Computed values

| Crystal | Symmetry | System | Functional | Remark | Conduction band minimum below the vacuum level [eV] | lab value |
|---|---|---|---|---|---|---|
| GaAlNP | Cm, No. 8 | (010) surface, 3.5 Å slab | PBE+D3 | - | 3.10 | - |
| WSTe | - | neutral S monovacancy in a sheet, supercell size: 36 atoms | DFT (PBE) | doubtful | 3.30 | - |
| SnGeSSe3 | Cm, No. 8 | nanosheet, 4 layers thick | revPBE+D3(BJ) | doubtful | 5.70 | - |
| tetragonal ZrOS | - | (100) surface, 10.7 Å slab | DFT (PBEsol) | - | 4.45 | - |
| InGaTe2 | P63mc | sheet, 3 layers | PBE+D3(BJ) | doubtful | 4.14 | - |
| Na4ZrCO6 | C2, No. 5 | (100) surface, 4.7 Å slab | DFT-LDA | - | 1.92 | - |
| SnBeS2 | Cm | sheet, 2 layers | PBE+D3 | doubtful | 4.28 | - |
| stishovite (SiO2) | P42/mnm | (100) surface, 6.3 Å film | HSE06@PBE | - | 3.48 | SiO2 (amorphous): electron affinity 0.9 eV (300 K, approximate) |